Calculated properties

Crystal & Case & Theory & Remark & Result \\
\hline
clean Si(001)-2×1 & band of the Si-H stretch of SiH bonded to three Si (one mode per cell) at the reacting site after the step SnH4(g) → SnH3* + H* (at the two atoms of one dimer (bare Si and bare Si)), 2.4 nm² cell & DFT-PBEsol & the product may have lower forms & mean length of the stretching bonds 1.508 Å \\
hydroxylated (101) face of α-cristobalite SiO$_2$ with 4.9 OH nm⁻² present as single silanols & band of the Si-O stretch of OH bonded to Si (mixed with the motion of the slab's own bonds; the lower in wavenumber of 2 such; one mode per cell) at the reacting site after the step O-H* + Mo(NtBu)2(NMe2)2 → O-Mo(NtBu)2(NMe2)* + HNMe2, lateral cell size 1.6 nm² & r²SCAN+rVV10 & the product may have lower forms & mean length of the stretching bonds 1.633 Å; Cartesian force constant between the bond's two atoms (along the bond) 25.5 eV/Å²; share of the named motion in the band 77 % \\